{"formula": "Zn3Tl2S4", "sg": "Ibam", "xc": "r2SCAN meta-GGA", "E_f [eV atom⁻¹]": -0.73}
{"formula": "Zn12Co4Fe9", "sg": "I4/mmm", "xc": "r2SCAN meta-GGA", "E_f [eV atom⁻¹]": 0.01}
{"formula": "Tl2CaCdF6", "sg": "Pmma", "xc": "r2SCAN+rVV10", "E_f [eV atom⁻¹]": -2.79}
{"formula": "TaSe2", "sg": "Ama2", "xc": "r2SCAN+rVV10", "E_f [eV atom⁻¹]": -0.93}